1. HfO2(-111) (monoclinic, clean surface), Cl atom (bonded to 2 Hf of the surface) of reacted SiH3Cl (split into SiH3 (on O) and Cl (on Hf)), adsorbate coverage of 0.76 per nm²: PBEsol ΔSCF on r2SCAN+rVV10 geometries (remark: not checked against measurements; other products may be lower) Cl 2p3/2 XPS chemical shift referenced to the Cl atom bonded to Si in the free SiH3Cl molecule -2.81 eV
2. reaction Ru(cymene)(chd)* → Ru(chd)* + cymene* on Ru(0001) precovered with 5.0 H per nm², 1.59 nm² cell, chd: 1,3-cyclohexadiene, cymene: p-cymene: r2SCAN+rVV10//rev-vdW-DF2 (remark: the same calculation in rev-vdW-DF2 missed its lab check on clean surfaces' barriers; the search may have missed a lower arrangement of the layer; the clean surface's value is doubtful; DFT didn't follow the whole path) difference in gas-referenced transition-state energy between the covered and clean surfaces (covered − clean) 0.13 eV
3. bare Mo(110), Si atom (in C8H20N2Si; bonded to H and 2 N, and to 2 Mo of the surface) of reacted SiH2(NEt2)2 (split into C8H21N2Si (on Mo) and H (on Mo)), coverage 0.65 per nm²: r2SCAN ΔSCF on r2SCAN+rVV10 geometries (remark: not checked against measurements; other products may be lower) core-level Si 2p3/2 binding-energy shift (relative to Si bonded to 2 H and 2 N in gaseous SiH2(NEt2)2, after adding the adsorbate-free surface's work function) -0.91 eV, initial-state part of the Si 2p3/2 shift (relative to Si bonded to 2 H and 2 N in gaseous SiH2(NEt2)2, after adding the adsorbate-free surface's work function) 1.86 eV, final-state (screening) part of the Si 2p3/2 shift (relative to Si bonded to 2 H and 2 N in gaseous SiH2(NEt2)2, after adding the adsorbate-free surface's work function) -2.77 eV
4. chd adsorbed on Mo/Si-terminated tetragonal MoSi2(110), chd: 1,3-cyclohexadiene: optB88-vdW//rev-vdW-DF2 (remark: the same calculation in rev-vdW-DF2 missed its lab check on binding energies) free energy of adsorption with harmonic vibrational contributions at 200 °C and 10 Pa -0.41 eV, free energy of adsorption with harmonic vibrational contributions at 300 °C and 10 Pa -0.12 eV, free energy of adsorption with harmonic vibrational contributions at 400 °C and 10 Pa 0.18 eV
5. TiC (titanium carbide) in Fm-3m, no. 225, cleavage fracture on (211) planes, cleavage plane bisecting an atomic layer, C and Ti terminations on the two sides: RPBE on rescaled r2SCAN geometries (remark: not checked against measurements; may depend on the slab's thickness; the clean faces are a reconstruction, which may need heat to form) relaxed work of separation W_sep in the 1×1 surface cell (both surfaces combined) 5.44 J m-2
6. bare rutile SnO2(110), ordered monolayer of the carboxylic acid C7H6O2 (R-COOH → RCOO* + H*, R = phenyl, H* on a surface anion), 3.11 molecules per nm², 2 per cell: r2SCAN+rVV10 on rev-vdW-DF2 geometries (remark: this kind of calculation missed its lab check; sensitive to the slab's thickness; such changes were mostly too negative) ΔΦ (vacuum level shift, no band bending) -2.29 eV
7. reaction AlH(CH3)2* → Al(CH3)2* + H* on Al/Sc-terminated Al3Sc(111) precovered with 2.5 (MeCp) per nm², slab area 2.03 × 10⁻¹⁴ cm² per cell: r2SCAN+rVV10//rev-vdW-DF2 (remark: the same calculation in rev-vdW-DF2 missed its lab check on clean surfaces' barriers; the surface itself rearranges; the layer rearranges into a higher form than its reference, and a lower one may exist; may include a further rebuilding of the surface) activation energy (Ea) relative to the adsorbed reactant state 0.25 eV, activation energy of the reverse reaction from the separately adsorbed products 0.46 eV, energy of the activated complex relative to the reactant in the gas phase -1.12 eV
8. hydroxylated (001) face of anatase-phase TiO2 bearing 4.7 terminal OH groups per square nanometer, O atom (bonded to C and Hf, and to Ti of the surface; one of 3 alike) of intact adsorbed Hf(OMe)4, adsorbate coverage of 0.78 per nm²: HSE06 ΔSCF on r2SCAN+rVV10 geometries (remark: its lab check passed, but had no case like this; the real surface's full reconstruction is left out) O 1s core ionization energy (relative to the vacuum level of the surface with no adsorbate, calibrated using one experimental peak) 537.28 eV, oxygen 1s core-electron binding energy shift (ΔCEBE) from the same level in the substrate 1.52 eV
9. amorphous InGaO_x (In/Ga = 1/1), In atom (bonded to 5 O and 1 H; to 5 O without the defect; 2.04 Å from the defect) at interstitial H (charge -1; as H on metal; nearest metals Ga at 1.6 Å, In at 2.0 Å, Ga at 2.7 Å, In at 2.7 Å and Ga at 3.3 Å): r2SCAN meta-GGA (remark: such values missed their lab check, which had only other elements; a learned potential made the glass; usually not the lowest form at this charge) ¹¹⁵In nuclear quadrupole coupling constant (C_Q) 184 MHz, EFG asymmetry parameter η 0.67
10. perovskite SrHfO3 with 6 Sn for Hf in 8 formula units, one quasi-random cell, stress-free, space group P-1, pseudocubic axes a ≤ b ≤ c: DFT-LDA (remark: not checked against measurements) unit cell parameter a 4.006 Å, lattice constant b 4.014 Å, unit-cell edge length c 4.021 Å, volume per f.u. 64.66 Å^3, average cation–anion–cation bond angle between linked octahedra 156.1 deg, largest departure of a unit-cell angle from 90° 0.3 deg
11. the aqueous conversion of [Fe(H3SiO4)2(H2O)4] (octahedral, quintet, ligand bound by 2 O, protonated at O ×6) to [Fe(H3SiO4)2(H2O)3] (trigonal bipyramidal, quintet, ligand bound by 2 O, protonated at O ×6), balanced by liquid water; ligand, in any protonation state: silicate: LC-ωPBE-D3(BJ)/SMD//B3LYP-D4 with no outer waters (remark: not checked against measurements) standard Gibbs free energy change at 25 °C -11.1 kJ mol⁻¹
12. additional titanium atom in the amorphous Si3N4 matrix, net charge +2, mean of per-cell minimum-energy sites: r2SCAN meta-GGA (remark: this method missed its lab check; a learned potential made the glass; the guest binds to a flaw of the glass in some cells; charge or spin leaves the guest in some cells) nearest-neighbour distance from Ti 1.93 Å